Calculated properties

compound & space group & case & theory & remark & average electron effective mass [m_0] & experiment \\
\hline
CdSe & R$\bar{3}$m, no. 166 & - & LDA & - & 0.11 & CdSe (P63mc): electron mass = 0.13 m_e (mean value) \\
Ag$_2$O$_3$ & Fdd2, no. 43 & (100) biaxial strain, ε$_∥$ = +2%, ε$_⊥$ = 0 & PBEsol & - & 0.93 & - \\
Ac$_2$AlCrO$_6$ & P4/mmm, no. 123 & - & r2SCAN+rVV10 & not the ground state & 0.73 & - \\
AlN & F-43m & at 9 GPa & r2SCAN & - & 0.37 & - \\
Mg$_4$O$_8$PbSi & P3m1, no. 156 & - & rMS-RPBEl & - & 0.48 & - \\
Cu$_2$O$_4$Zn & I4$_1$/a, no. 88 & biaxial ε$_∥$ = +2.4%, (001) plane & PBEsol & - & 2.28 & - \\
Lu$_2$O$_7$TaY & Cmcm, no. 63 & biaxial ε$_∥$ = +2.25%, (001) plane & PBEsol & - & 1.05 & - \\
chalcopyrite AgGaS$_2$ & I$\bar{4}$2d, no. 122 & (100) biaxial strain, ε$_∥$ = +1.6%, ε$_⊥$ = 0 & SG4 & - & 0.14 & - \\
TlIn4I5 & R-3m & - & WC & doubtful & 0.24 & - \\
AcBiCd$_2$O$_6$ & R3, no. 146 & biaxial ε$_∥$ = -3.6%, (0001) plane & HSE06 & - & 0.30 & - \\
C6H12S2 & P-1 & - & r2SCAN+D3(BJ) & doubtful & 4.28 & - \\
Ag$_3$C$_6$KN$_6$Zn & P312, no. 149 & - & HLE16 & - & 1.37 & - \\
AsBiBr2Ca8Te4 & C222 & - & HSE06 & - & 0.36 & - \\
POF & P21 & +3.6% uniaxial strain along [001], other dimensions held & rVV10 & doubtful & 1.63 & - \\
langasite-type Al$_3$Ca$_3$NbO$_{14}$Si$_2$ & - & - & r2SCAN & doubtful & 2.93 & - \\
MgPb3S4 & R-3m & - & BEEF-vdW & - & 0.29 & - \\